ordered W0.5Mo0.5S2 (No. 8), 2D form, layer number N = 1; PBE+D3(BJ); E_form: -0.9 eV atom⁻¹
ordered Ge0.25Si0.75 (No. 160), (11-20) slab, H-passivated thin film, t = 3.9 Å; r2SCAN meta-GGA; calculated band-gap energy: 2.4 eV
HfTa2Mo2C5 (C2/m), (110) surface, 11.9 Å film; r2SCAN+D3(BJ); electronic density of states near the Fermi level (within about 0.2 eV): 0.330 states/eV per atom
cotunnite-type Cl2Sn, tin-site aluminum (Al_Sn), dopant: Al, 12.5%; rev-vdW-DF2; unit-cell parameter a: 7.866 Å; b-axis lattice constant: 4.191 Å; cell length c: 9.475 Å; average bond length at the dopant site (7 nearest neighbors): 2.794 Å; atomic volume change ΔΩ/Ω0: 0.510 %
IrCoSi2 (P21), (001) surface, 9.2 Å film; r2SCAN+rVV10; vacuum work function: 4.7 eV
BiFIn2 (No. 129); r2SCAN+D4; electronic density of states near the Fermi level (within about 0.4 eV): 0.263 states/eV per atom
ordered W0.25Mo0.75S2 (No. 25), molybdenum-site antimony (Sb_Mo) (site 3 of 3), 1 out of 6; r2SCAN+rVV10 (remark: doubtful: it includes the strain energy of another functional's geometry); substitution energy: 5.9 eV
C11b HfPd2, (110) slab, 12.1 Å thick; DFT (PBE); electronic density of states near the Fermi level (within about 0.2 eV): 0.543 states/eV per atom